When the band of the O-H stretch of OH bonded to B and Hf (mixed with the O-H stretch of weakly hydrogen-bonded OH bonded to Si; one mode per cell) at the reacting site after the step B-O-H* + HfCl4 → B-O-HfCl3* + HCl (earlier: BCl3 binds at O-H and loses Cl as HCl, then H2O replaces the grafted group's Cl with OH, releasing HCl (twice)) on hydroxylated (101) face of α-cristobalite SiO₂ with 4.9 OH nm⁻² present as single silanols (1.6 nm² supercell) is calculated with rev-vdW-DF2 (remark: the product may have lower forms), the mean bond distance of the stretching bonds is 0.975 Å.